DFT results

InBNP (P3m1) | PBE | volume 14 Å³/atom
LiSbTe2 (Imma) | PET-OMat-S (machine-learned potential) | bulk modulus 41 GPa
As2 Ga3 P1 (P3m1), on the lattice of In3As2P | PBEsol (remark: doubtful) | elastic constant C44 28.91 GPa | Poisson's ratio (Hill average) 0.006 | longitudinal speed of sound in a polycrystal 3.907 km/s | transverse speed of sound in a polycrystal 2.754 km/s | elastic Debye temperature 295.4 K
O6 S1 Te1 (R-3) | GW (G0W0 from PBEsol) | calculated smallest direct gap 2.836 eV
La2MoO6 (P-31m) | PBEsol | elastic Debye temperature 361.5 K
O5 Sn1 W1 (Amm2) | PW91 | calculated band gap 0.0 eV
Cu1 Mn4 Ni1 O8 (F-43m) | PBEsol | energy of formation -1.5 eV/atom
Li1 Na1 Te2 (P63/mmc) | HSE06 | calculated smallest direct gap 0.621 eV
YTaBr7F (P1) | PBE+D3(BJ) (remark: doubtful) | mean electron mass 2.96 m_e
SbBP2 (P3m1) | r2SCAN (remark: without LO-TO splitting) | top optical phonon 641 cm-1
Ca2 La1 O6 Ta1 (I4/m) | PBEsol | density 5.756 g/cm³ | mean distance to the nearest neighbour 2.118 Å | lattice constant a 5.810 Å | lattice constant c 8.476 Å | mean distance from the La site to its 6 nearest neighbours 2.333 Å
Ba1 Cr1 O7 Si2 (Cmcm) | PBE+U | lattice constant a 5.420 Å | lattice constant b 15.45 Å | lattice constant c 7.162 Å
C1 Si9 (I-4) | PBE | mean electron mass 0.27 m_e
ZrSeTe (P3m1) | rev-vdW-DF2 | volume 28 Å³/atom
Cu2 Hf1 O4 Zn1 (P-3m1) | MACE-MPA-0 (machine-learned potential) | volume 13 Å³/atom
Br2 Cu1 O2 Sr2 (I4/mmm), +0.75% uniaxial strain along [001] | PBE+D3(BJ) (remark: doubtful) | uniaxial stress, positive in tension 0.055 GPa